With DFT-r2SCAN, we obtain for Ba₂MnS₃F₂ (No. 62) a nearest neighbours (Mn–S) of 2.15 Å and a nearest neighbours (Ba–F) of 2.65 Å. Calculations on rubidium mercury scandium fluoride (RbHgScF₆) (No. 149) with DFT-r2SCAN yield a nearest neighbours (Sc–F) of 2.03 Å, a nearest neighbours (Hg–F) of 2.31 Å and a nearest neighbours (Rb–F) of 2.84 Å. Calculations on the Ca-Ni-Zn compound Ca₃NiZn (No. 12) with DFT-r2SCAN yield a nearest neighbours (Ni–Ni) of 2.28 Å, a nearest neighbours (Zn–Zn) of 2.48 Å and a nearest neighbours (Ca–Ni) of 2.87 Å. Calculations on rubidium plutonium iodide (RbPuI₆) (No. 12) with r2SCAN+rVV10 yield a nearest neighbours (Pu–I) of 2.96 Å and a nearest neighbours (Rb–I) of 3.82 Å. With r2SCAN+rVV10, we obtain for RbPBr3 (P-1) a nearest neighbours (P–Br) of 2.24 Å and a nearest neighbours (Rb–Br) of 3.34 Å. Calculations on YP₂O₇ (No. 205) with DFT-r2SCAN yield a nearest neighbours (P–O) of 1.51 Å and a nearest neighbours (Y–O) of 2.23 Å. Calculations on the La-Cu-Zn compound La₂Cu₂Zn (No. 15) with DFT-r2SCAN yield a nearest neighbours (Cu–Cu) of 2.52 Å, a nearest neighbours (Cu–Zn) of 2.69 Å and a nearest neighbours (La–Cu) of 2.97 Å. Calculations on francium ruthenium fluoride (FrRuF₆) (No. 166) with DFT-r2SCAN yield a nearest neighbours (Ru–F) of 1.87 Å and a nearest neighbours (Fr–F) of 3.18 Å.